According to DFT-HSE06, Cu_Hf in monoclinic hafnium dioxide [P21/c] (net spin 2 μB at charge +1 and 1 μB at charge 0) (remark: the same atoms are lower as another defect; the spin is unsure; such energies were too low in their lab check) has a vertical emission energy for radiative electron capture at charge state +1 of 4.33 eV.
According to HISS, Rh_i in β-silicon nitride (net spin 1 μB at charge -2 and 0 μB at charge -3) (remark: one charge is never the lowest (negative U); the same atoms are lower as another defect; such values missed their lab check) has a vertical emission energy for radiative electron capture at charge state -2 of 0.10 eV, an E_opt (vertical), electron photoionization to the conduction band from charge -3 of 2.59 eV, a vertical emission energy for radiative hole capture at charge state -3 of 4.03 eV and a vertical optical transition energy for hole ionization at q = -2 of 6.53 eV.